Task: estimate the DFT (PBEsol) result for an Al substitutional on Si (Al_Si) in rhombohedral ordered Ge₀.₅Si₀.₅C in #160 (1 of 7 replaced).
Answer: calculated energy of the lowest unoccupied state relative to the highest occupied state 0.000 eV

Task: estimate the DFT-LDA result for Cl substituting for Se (6-fold site) in Pb3GeTeSe3 in Cm (16.7% Cl) (remark: doubtful: it relaxed to a cell whose proportions differ from the given one's by over 8%).
Answer: calculated energy of the lowest unoccupied state relative to the highest occupied state 0.000 eV

Q: What does hybrid DFT (HSE06) give for a neutral Ga-on-In antisite (site 1 of 4) in In2GaSbAs2 in P3m1 (48-atom cell)?
A: The calculated energy of the lowest unoccupied state relative to the highest occupied state is 0.000 eV.

Task: estimate the MS2 result for Sb substituting for Sn (next to 3 Ge and 1 Si) in SnGeSi in P1 (1 in 8).
Answer: calculated energy of the lowest unoccupied state relative to the highest occupied state 0.000 eV

Q: What does r2SCAN+rVV10 give for cubic strontium disilicide in #212?
A: The calculated energy of the lowest unoccupied state relative to the highest occupied state is 0.000 eV.

Task: estimate the DFT-LDA result for a Ga substitutional on Sn (Ga_Sn) (site 3 of 3) in monoclinic Sn₃PtSe₈ in #10 (1 of 6 replaced).
Answer: calculated energy of the lowest unoccupied state relative to the highest occupied state 0.000 eV

Task: estimate the DFT (PBEsol) result for In3GaAl2Sb6 in Cm.
Answer: calculated energy of the lowest unoccupied state relative to the highest occupied state 0.101 eV

Q: What does WC give for Si substituting for B in GaBP2 in R3m (under +1% of biaxial strain in the (0001) plane ({111} on the underlying cubic axes), 25% Si)?
A: The calculated energy of the lowest unoccupied state relative to the highest occupied state is 0.000 eV.

Task: estimate the DFT-LDA result for HfTiS2Se2 in P3m1.
Answer: calculated energy of the lowest unoccupied state relative to the highest occupied state 0.000 eV

Task: estimate the PBE0@PBE result for an O substitutional on F (O_F) in tetragonal magnesium difluoride (1 of 16 replaced).
Answer: calculated energy of the lowest unoccupied state relative to the highest occupied state 5.104 eV, total magnetization of the cell 1 Bohr magnetons and largest single-site spin moment (m_max) 0.513 Bohr magnetons

Q: What does DFT (PBEsol) give for an Al substitutional on Hg (Al_Hg) (next to 3 Se and 1 Te) in monoclinic Hg₅SSe₂Te₂ in #8 (1 of 15 replaced)?
A: The calculated energy of the lowest unoccupied state relative to the highest occupied state is 0.000 eV.

Task: estimate the DFT (PBE) result for a neutral W vacancy (site 1 of 2) in W2Mo2S5Se3 in P3m1 (36-atom cell).
Answer: calculated energy of the lowest unoccupied state relative to the highest occupied state 0.000 eV